Compound; Case; Functional; Remark; Result
CdI2-type HfS2; Si(S) defect; DD-RSH-CAM; this charge state isn't settled; "distance from the Si atom to its nearest neighbour, S (charge +4) 2.14 Å; displacement of the Si atom from the lattice site (charge +4) 1.98 Å; distance from the Si atom to its nearest neighbour, S (charge +3) 2.18 Å; displacement of the Si atom from the lattice site (charge +3) 1.95 Å; distance from the Si atom to its nearest neighbour, S (charge +2) 2.23 Å; displacement of the Si atom from the lattice site (charge +2) 1.63 Å"
orthorhombic Sb2S3; Si(i) defect; r2SCAN+rVV10; -; "distance from the Si atom to its nearest neighbour, S (charge +4) 2.09 Å; distance from the Si atom to its nearest neighbour, S (charge +2) 2.11 Å; distance from the Si atom to its nearest neighbour, S (charge 0) 2.12 Å"